Y3SiTe2 (Immm, no. 71)
functional: r2SCAN+rVV10, harmonic
lowest Γ-point optical phonon frequency (r2SCAN, negative if imaginary): 70 cm⁻¹
highest zone-centre mode frequency from r²SCAN, neglecting LO–TO splitting: 305 cm⁻¹
lowest r2SCAN vibrational frequency among modes that double the unit cell (negative for an imaginary mode): 50 cm⁻¹
frequency of the most unstable phonon mode from r2SCAN (negative, or 0 if all modes are stable): 0 cm⁻¹
maximum phonon wavenumber at the r2SCAN level: 322 cm⁻¹
r²SCAN mean phonon frequency: 148 cm⁻¹

Rb2Sb4S7 (P2_1/c, no. 14)
functional: r2SCAN+rVV10, harmonic
lowest Γ-point optical phonon frequency (r2SCAN, negative if imaginary): -25 cm⁻¹
highest zone-centre mode frequency from r²SCAN, neglecting LO–TO splitting: 349 cm⁻¹
lowest r2SCAN vibrational frequency among modes that double the unit cell (negative for an imaginary mode): -37 cm⁻¹
frequency of the most unstable phonon mode from r2SCAN (negative, or 0 if all modes are stable): -37 cm⁻¹
maximum phonon wavenumber at the r2SCAN level: 351 cm⁻¹

Nb2CuSi2 (P4/mbm, no. 127), element: Cu
functional: r2SCAN, harmonic
lowest Γ-point optical phonon frequency (r2SCAN, negative if imaginary): 18 cm⁻¹
highest zone-centre mode frequency from r²SCAN, neglecting LO–TO splitting: 505 cm⁻¹
lowest r2SCAN vibrational frequency among modes that double the unit cell (negative for an imaginary mode): 71 cm⁻¹
frequency of the most unstable phonon mode from r2SCAN (negative, or 0 if all modes are stable): 0 cm⁻¹
maximum phonon wavenumber at the r2SCAN level: 505 cm⁻¹
r²SCAN mean phonon frequency: 231 cm⁻¹

lead titanium oxide (R-3, no. 148)
functional: r2SCAN+rVV10, harmonic
lowest Γ-point optical phonon frequency (r2SCAN, negative if imaginary): 69 cm⁻¹
highest zone-centre mode frequency from r²SCAN, neglecting LO–TO splitting: 696 cm⁻¹
lowest r2SCAN vibrational frequency among modes that double the unit cell (negative for an imaginary mode): 31 cm⁻¹
frequency of the most unstable phonon mode from r2SCAN (negative, or 0 if all modes are stable): 0 cm⁻¹
maximum phonon wavenumber at the r2SCAN level: 724 cm⁻¹
r²SCAN mean phonon frequency: 325 cm⁻¹
experiment: PbTiO3 (tetragonal, P4mm): highest zone-centre phonon 794 cm⁻¹ (single crystal, A1(LO3) mode, Raman)